First-principles data

Q: What does DFT (r2SCAN) give for Ir5V3 (space group Amm2)?
A: The compression modulus is 319 GPa.

Task: estimate the HISS result for a CoMoNb2(110) slab (space group Fm-3m) (8.8-Å-thick slab) (remark: doubtful).
Answer: WF 4.47 eV

Task: estimate the MACE-MPA-0 (machine-learned potential) result for a neutral Zr vacancy (6-fold site) in Zr2N2O (space group C2/m) (30-atom simulation cell, with respect to the elemental phases).
Answer: formation enthalpy 9.71 eV

Q: What does DFT (PBEsol) give for the (010) surface of CsCNSe (space group Pnma) (9.5 Å film)?
A: The surface energy per unit area is 0.09 J m⁻².